{"compound": "Ti2AlC MAX phase", "space_group": "P6_3/mmc", "method": "phonons alone in r2SCAN, at 300 K", "r2SCAN electron mean free path at room temperature [nm]": 15.7}
{"compound": "SrCu9Ge4", "space_group": "I4/mcm", "method": "phonons alone in r2SCAN, at 300 K", "r2SCAN electron mean free path at room temperature [nm]": 15.1}
{"compound": "Dy2NiCu3Si4", "space_group": "P-4m2", "method": "phonons alone in r2SCAN, at 300 K", "r2SCAN electron mean free path at room temperature [nm]": 13.3}
{"compound": "cubic TiC", "method": "phonons alone in r2SCAN, at 300 K", "r2SCAN electron mean free path at room temperature [nm]": 23.2}
{"compound": "TiVOs6B16", "space_group": "P-6m2", "method": "phonons alone in r2SCAN, at 300 K", "r2SCAN electron mean free path at room temperature [nm]": 12.7}
{"compound": "ScHfInN", "space_group": "P6_3mc", "method": "phonons alone in r2SCAN, at 300 K", "r2SCAN electron mean free path at room temperature [nm]": 19.2}
{"compound": "LiRh2As", "space_group": "Fm-3m", "method": "phonons alone in r2SCAN, at 300 K", "r2SCAN electron mean free path at room temperature [nm]": 16.2}
{"compound": "NaCl-type ScBi", "method": "phonons alone in r2SCAN, at 300 K", "r2SCAN electron mean free path at room temperature [nm]": 28.9}
{"compound": "Tb2MgNi6Al8Si", "space_group": "Cmmm", "method": "phonons alone in r2SCAN, at 300 K", "r2SCAN electron mean free path at room temperature [nm]": 13.9}
{"compound": "SmPd5Cu4", "space_group": "Cmmm", "method": "phonons alone in r2SCAN, at 300 K", "r2SCAN electron mean free path at room temperature [nm]": 20.8}
{"compound": "KIr2As2", "space_group": "I4/mmm", "method": "phonons alone in r2SCAN, at 300 K", "r2SCAN electron mean free path at room temperature [nm]": 9.2}
{"compound": "TiBeSi", "space_group": "P6_3/mmc", "method": "phonons alone in r2SCAN, at 300 K", "r2SCAN electron mean free path at room temperature [nm]": 16.5}